Formula & Symmetry & Case & Functional & Remark & Result \\
\hline
Ga2Al5N7 & Imm2 & O substituting for N (site 2 of 4), 7.14% O & HSE12s & doubtful: a hybrid seldom loses a moment, so this one has probably kept a false state from its start & calculated largest eigenvalue gap in the neighborhood of the Fermi level 3.458 eV; calculated HOMO-LUMO gap 0.000 eV; total magnetization of the cell 0.000 μ_B; highest spin magnetic moment among all atomic sites 0.000 μ_B \\
Mg2BaO3(100) slab & Immm & 5.3 Å slab & HSE06 & - & calculated electronic band gap 3.17 eV \\
Tl2HfSe3 & P21/m & sheet, 2 layers & r2SCAN & - & ionization energy 4.04 eV \\
AlPtMo5Ti & Pmm2 & neutral Al antisite on the Ti site (AlTi), relative to the pure elements, supercell of 32 atoms & SOGGA & doubtful: it includes the strain energy of another functional's geometry & energy of formation 0.61 eV \\